First-principles data

When the etch step (*O)2(*S)SiF + H2O(g) → (*O)(*S)SiF(OH) + *OH (H2O breaking the Si-O back bond; S in place of one of the site's O neighbours) on α-cristobalite SiO₂(101) with 4.9 single Si-OH groups per nm² (surface area of 1.63 nm² per cell) is calculated with r2SCAN+rVV10 (remark: not checked against measurements), the adsorption energy before reaction (negative if bound) is -0.65 eV, the reaction energy relative to the separated reactants is 0.31 eV and the reaction energy relative to the separated reactants, at the most favorable site found is -0.18 eV.

When the etch step (*Ge)(*Si)GeCl2 + HCl(g) → (*Si)GeCl3 + *GeH (HCl breaking the Ge-Ge back bond; once the site has reacted with 1 HCl) on Si0.5Ge0.5(100)-(2×1), with one Cl on each dimer atom (at the Ge that starts bonded to Cl at 2.17, Cl at 2.18, Si at 2.41 and Ge at 2.45 Å, whose 2.45 Å bond breaks, 1.22 nm² cell) is calculated with rev-vdW-DF2//r2SCAN+rVV10 (remark: not checked against measurements; includes the strain of a crowded layer; one random arrangement of the alloy), the reactant adsorption energy (negative if bound) is -0.18 eV and the product energy relative to the separated reactants is 0.06 eV.

We ran r2SCAN+rVV10 on the etch step (*Si)2SiCl2 + Cl(g) → (*Si)SiCl3 + *Si• (Cl• breaking the Si-Si back bond; once the site has reacted with 1 Cl2) on (111) surface of silicon with one Cl atop every top-layer Si atom (surface area of 1.15 nm² per cell) (remark: not checked against measurements; an adsorbed atom starts beneath the surface; includes the strain of a crowded layer; without the halogen atom's spin-orbit coupling) and found that its adsorption energy before reaction (negative if bound) is -0.31 eV.

We ran ωB97M-V//r2SCAN+rVV10 with a CCSD(T) cluster correction on the reaction O-H* + SiMe3(NMe2) → O-SiMe3* + HNMe2 (first ligand exchange) on Ge(100)-2×1 covered by OH and H (one each per dimer), same-side OH arrangement along the dimer row (A = 1.28 nm² per surface cell) (remark: not checked against measurements) and found that its adsorption energy before reaction (negative if bound) is -0.81 eV, its reaction energy from separated reactants to separated products is -0.96 eV, its energy of the adsorbed products relative to the separated reactants, before desorption is -1.31 eV and its ΔE_des of the gaseous product is 0.35 eV.